{"compound": "α-cristobalite SiO2(101) with 4.9 single silanols per nm²", "system": "band of the bend of OH bonded to Si (mixed with the Si-O stretch of OH bonded to Si; motion of the slab's own bonds; the lower in wavenumber of 2 such; one mode per cell) at the reacting site after the step O-SiMe3* + [AlMe2(OiPr)]2 → O-Al2Me3(OiPr)2* + SiMe4 (earlier: SiMe3(NMe2) binds at O-H and loses NMe2 as HNMe2), 1.6 nm² cell", "method": "rev-vdW-DF2", "remark": "not checked against measurements; the product may have lower forms", "IR intensity per cell with the field normal to the surface [km/mol]": 0.2}